formula, system, method, remark, result
reaction Ru(C2H5)Cp(CO)2* → Ru(C2H5)(CO)2* + (Cp)* on Ru(10-15) precovered with 8.9 CO per nm², in-plane cell area 1.69 nm², rev-vdW-DF2, "this method missed its lab check on clean surfaces' barriers; the barrier may be far too high, as the path may not begin at the reactant's lowest pose; DFT didn't follow the whole path", "E_TS − E_IS, with the adsorbed reactant as initial state 1.11 eV"
the reaction CH3OH* → CH3O* + H* on Ir(211) precovered with 1.6 (Cp) per nm², 1.82 nm² cell, rev-vdW-DF2, this method missed its lab check on clean surfaces' barriers, "E_TS − E_IS, with the adsorbed reactant as initial state 0.50 eV; reverse E_a relative to isolated adsorbed products 1.25 eV"